Simulation summary

Formula, Symmetry, expt., Functional, Compression modulus [GPa]
Zr4SeS7, "R3m, No. 160", -, PET-OMAD-S (machine-learned potential), 41
AlSb, F-43m, bulk modulus = 58 GPa (zincblende), DFT-r2SCAN, 56
WSnTe4, "P1, No. 1", -, rVV10, 33
Rh2NiInC, P4/mmm, -, DFT-HSE06, 229
TiNb2TaC4, P4/mmm, -, MACE-MPA-0 (machine-learned potential), 326
PtNi8, "I4/mmm, No. 139", -, DFT-r2SCAN, 222
BeCu2I4, "I-42m, No. 121", -, SevenNet-0 (machine-learned potential), 21
Ir5Pt, "P4/mmm, No. 123", -, DFT-PBEsol, 367
CoCu2Al4, "R-3m, No. 166", -, SevenNet-0 (machine-learned potential), 120
YAgAl, "P-62m, No. 189", -, PET-MAD-S 1.6 (machine-learned potential), 75
VW2CN2, "P-6m2, No. 187", -, DFT-PBEsol, 388
Ca2LaInS4, P2/m, -, DFT-r2SCAN, 52
Fe3Co3Pt2Ni2, P4mm, -, DFT-r2SCAN, 215
H2MgHgO2F2, "Pm, No. 6", -, DFT-r2SCAN, 84
Zr3PtPd2Zn3, P-62m, -, PET-OMat-S (machine-learned potential), 127
KLi2LuSb2, "P-3m1, No. 164", -, PET-OMAD-S (machine-learned potential), 25
Ba2As3P3, "Cm, No. 8", -, PET-OMat-S (machine-learned potential), 36
Ti2ZrNi4Si4, "Immm, No. 71", -, DFT-HSE06, 189
Nb3Ir5, "Amm2, No. 38", -, PET-OMat-S (machine-learned potential), 259
HfSn2S2Se4, "C2/m, No. 12", -, PET-OMat-S+D3(BJ) (machine-learned potential), 35
Ag2CdSnS4, "Pmn2_1, No. 31", -, PET-OMAD-S (machine-learned potential), 58
Al4Te3S, "Pm-3m, No. 221", -, DFT-r2SCAN, 62
Na2SeS, "P6_3mc, No. 186", -, SevenNet-0 (machine-learned potential), 21
Fe3Pd4Ni2, "C2/m, No. 12", -, SevenNet-0 (machine-learned potential), 156